Relaxed structures from a DFT study of the aqueous oxidation of the Si-Si bond of SiF3-SiH2CH3 (a cluster model of carbon-doped silicon) by peracetic acid; 3 further explicit waters, multistep oxidation

They can include metastable forms and fragments. Learned potentials proposed many of the starting structures.

The reactants' complex (3 C, 3 F, 15 H, 6 O and 2 Si atoms, singlet), relaxed in B3LYP-D4 in a continuum of water:
29
pbc="F F F"
C -3.754 -2.653 -0.574
Si -2.797 -1.276 0.25
Si -0.511 -1.622 -0.054
F -0.315 -2.934 -0.988
F 0.312 -0.524 -0.892
F 0.369 -2.024 1.23
O 1.938 1.357 1.616
O 2.632 0.217 1.107
C 3.053 0.368 -0.167
C 3.768 -0.864 -0.631
O 2.862 1.368 -0.829
O -1.422 2.644 -0.066
O -0.581 0.613 1.437
O 1.048 3.503 -0.843
H -3.481 -3.629 -0.143
H -3.542 -2.679 -1.655
H -4.837 -2.501 -0.436
H -3.036 -1.229 1.713
H -3.107 0.049 -0.342
H 0.975 1.049 1.577
H 3.933 -1.577 0.185
H 4.725 -0.567 -1.082
H 3.151 -1.335 -1.412
H -0.547 2.977 -0.393
H -1.879 2.308 -0.852
H -0.972 1.374 0.918
H -1.03 0.611 2.296
H 1.687 2.768 -0.717
H 1.356 4.206 -0.252

The products' complex (3 C, 3 F, 15 H, 6 O and 2 Si atoms, singlet), relaxed in B3LYP-D4 in a continuum of water:
29
pbc="F F F"
C 1.572 1.148 -3.153
Si 0.181 1.56 -2
Si 1.803 1.466 0.574
F 2.198 2.874 -0.24
F 3.263 0.833 0.234
F 1.506 2.309 1.933
O 0.547 1.078 -0.429
O -1.259 -2.011 -0.569
C -2.017 -1.341 0.124
C -3.37 -1.793 0.579
O -1.699 -0.122 0.549
O 1.523 -0.031 1.589
O 1.427 -2.094 0.059
O -0.534 -0.087 3.183
H 1.282 1.394 -4.188
H 1.806 0.072 -3.106
H 2.48 1.718 -2.904
H -0.145 3.005 -2.005
H -1.044 0.796 -2.335
H -0.817 0.181 0.2
H -3.415 -1.751 1.679
H -3.572 -2.812 0.23
H -4.134 -1.1 0.193
H 0.74 -0.031 2.233
H 1.502 -0.9 1.054
H 0.489 -2.091 -0.243
H 1.56 -2.957 0.48
H -1.256 -0.009 2.531
H -0.617 0.696 3.75

An intermediate (3 C, 3 F, 15 H, 6 O and 2 Si atoms, singlet), relaxed in B3LYP-D4 in a continuum of water:
29
pbc="F F F"
C -3.195 1.557 -0.452
Si -2.491 -0.176 -0.626
Si -0.645 -0.152 -2.096
F -0.16 -1.417 -3.024
F 0.388 1.103 -2.341
F -1.677 0.413 -3.328
O 0.362 -0.732 -0.698
O 1.755 -0.987 -1.039
C 2.613 -0.128 -0.473
C 4.021 -0.429 -0.892
O 2.288 0.78 0.272
O 0.208 1.703 1.748
O 0.12 -2.176 1.589
O -0.526 -0.28 3.087
H -3.476 1.963 -1.436
H -2.454 2.237 -0.002
H -4.09 1.55 0.191
H -2.197 -0.737 0.717
H -3.508 -1.072 -1.249
H 0.867 1.35 1.101
H 4.362 0.394 -1.54
H 4.097 -1.378 -1.437
H 4.658 -0.447 0.003
H -0.499 2.106 1.22
H -0.266 0.579 2.531
H 0.184 -1.722 0.711
H 1.014 -2.5 1.784
H -0.257 -1.113 2.493
H -1.495 -0.29 3.185

A reactant or product on its own (1 C, 3 F, 5 H, 1 O and 2 Si atoms, singlet), relaxed in B3LYP-D4 in a continuum of water:
12
pbc="F F F"
C -0.208 -1.71 -0.722
Si 0.63 -0.112 -1.134
O 0.301 1.009 0.069
Si -0.288 1.522 1.433
F 0.828 1.677 2.55
F -1.395 0.554 2.03
F -0.966 2.947 1.277
H 0.156 -2.103 0.24
H -1.3 -1.572 -0.657
H 0.002 -2.457 -1.505
H 2.104 -0.24 -1.185
H 0.136 0.485 -2.395
